First-principles data

HSE06+SOC gives p-type carriers in Mg₂HgZn₂Se₅ in I4̄m2, No. 119 a highest power factor over relaxation time (300 K) of 7.4 ×10¹⁰ W/(m K² s), a highest power factor over relaxation time (600 K) of 19 ×10¹⁰ W/(m K² s) and a highest power factor over relaxation time (900 K) of 30 ×10¹⁰ W/(m K² s).
r²SCAN+SOC gives n-type carriers in MgGa₂SiAs₄ in I4̄2m, No. 121 a highest power factor over relaxation time (with a coefficient of at least 100 microvolt per K, 600 K) of 14 ×10¹⁰ W/(m K² s) and a highest power factor over relaxation time (with a coefficient of at least 100 microvolt per K, 900 K) of 31 ×10¹⁰ W/(m K² s).
r²SCAN+SOC predicts that p-type carriers in Ba₂MgBi₂ in Cmc2₁, No. 36 (remark: The undoped crystal's own electrons and holes change the coefficient by 10 μV/K or more up to 10¹⁸ per cm³ at 600 K and up to 10¹⁹ at 900 K, and the second set's often at heavier doping and lower temperature too. Those values, of which some even have their sign reversed, hang on the gap, and on giving electrons and holes the same relaxation time. r2SCAN usually makes a gap too narrow. HSE06 gives these bands a gap of 0.47 eV) has a highest power factor over relaxation time (300 K) of 4.6 ×10¹⁰ W/(m K² s), a highest power factor over relaxation time (600 K) of 12 ×10¹⁰ W/(m K² s) and a highest power factor over relaxation time (900 K) of 18 ×10¹⁰ W/(m K² s).
r²SCAN+SOC gives n-type carriers in Cu₂SiSe₃ in Cmc2₁, No. 36 (remark: The undoped crystal's own electrons and holes change the coefficient by 10 μV/K or more up to 10¹⁸ per cm³ at 900 K, and the second set's often at heavier doping and lower temperature too. Those values hang on the gap, and on giving electrons and holes the same relaxation time. r2SCAN usually makes a gap too narrow. HSE06 gives these bands a gap of 1.68 eV) a highest power factor over relaxation time (300 K) of 11 ×10¹⁰ W/(m K² s), a highest power factor over relaxation time (600 K) of 28 ×10¹⁰ W/(m K² s) and a highest power factor over relaxation time (900 K) of 40 ×10¹⁰ W/(m K² s).
HSE06+SOC predicts that n-type carriers in PZT 50/50 (Pb₂ZrTiO₆) in Cm, No. 8 has a highest power factor over relaxation time (300 K) of 8.2 ×10¹⁰ W/(m K² s), a highest power factor over relaxation time (600 K) of 25 ×10¹⁰ W/(m K² s) and a highest power factor over relaxation time (900 K) of 41 ×10¹⁰ W/(m K² s).
r²SCAN+SOC predicts that electrons in Ca3Ga2N4 in C2/c has a highest power factor over relaxation time (300 K) of 4.1 ×10¹⁰ W/(m K² s), a highest power factor over relaxation time (600 K) of 14 ×10¹⁰ W/(m K² s) and a highest power factor over relaxation time (900 K) of 25 ×10¹⁰ W/(m K² s).
r²SCAN+SOC gives n-type carriers in Au₂B₂SeS₃ in C2, No. 5 a highest power factor over relaxation time (with a coefficient of at least 100 microvolt per K, 300 K) of 2.1 ×10¹⁰ W/(m K² s).
r²SCAN+SOC gives p-type carriers in pyrochlore Tl₂Pt₂O₇ (remark: The undoped crystal's own electrons and holes change the coefficient by 10 μV/K or more up to 10¹⁹ per cm³ at 900 K, and the second set's often at heavier doping and lower temperature too. Those values hang on the gap, and on giving electrons and holes the same relaxation time. r2SCAN usually makes a gap too narrow. HSE06 gives these bands a gap of 1.70 eV) a highest power factor over relaxation time (300 K) of 4.5 ×10¹⁰ W/(m K² s), a highest power factor over relaxation time (600 K) of 12 ×10¹⁰ W/(m K² s) and a highest power factor over relaxation time (900 K) of 21 ×10¹⁰ W/(m K² s).
r²SCAN+SOC gives n-type carriers in BaMg₂Bi₂ in P3̄m1, No. 164 (remark: The undoped crystal's own electrons and holes change the coefficient by 10 μV/K or more up to 10¹⁸ per cm³ at 600 K and up to 10¹⁹ at 900 K, and the second set's often at heavier doping and lower temperature too. Those values hang on the gap, and on giving electrons and holes the same relaxation time. r2SCAN usually makes a gap too narrow. HSE06 gives these bands a gap of 0.50 eV) a highest power factor over relaxation time (300 K) of 17 ×10¹⁰ W/(m K² s), a highest power factor over relaxation time (600 K) of 45 ×10¹⁰ W/(m K² s) and a highest power factor over relaxation time (900 K) of 74 ×10¹⁰ W/(m K² s).
r²SCAN+SOC predicts that p-type carriers in vlodavetsite (Ca₂Al(SO₄)₂ClF₂·4H₂O) (remark: The holes are so heavy that they may hop rather than move in bands, which the calculation assumes) has a highest power factor over relaxation time (300 K) of 1.7 ×10¹⁰ W/(m K² s), a highest power factor over relaxation time (600 K) of 1.5 ×10¹⁰ W/(m K² s) and a highest power factor over relaxation time (900 K) of 1.6 ×10¹⁰ W/(m K² s).
r²SCAN+SOC predicts that n-type carriers in KLiPO₃F·H₂O in P2₁/c, No. 14 has a highest power factor over relaxation time (300 K) of 3.1 ×10¹⁰ W/(m K² s), a highest power factor over relaxation time (600 K) of 8.8 ×10¹⁰ W/(m K² s) and a highest power factor over relaxation time (900 K) of 15 ×10¹⁰ W/(m K² s).
HSE06+SOC gives n-type carriers in RhAsS₄ in C2/m, No. 12 a highest power factor over relaxation time (300 K) of 16 ×10¹⁰ W/(m K² s), a highest power factor over relaxation time (600 K) of 37 ×10¹⁰ W/(m K² s) and a highest power factor over relaxation time (900 K) of 50 ×10¹⁰ W/(m K² s).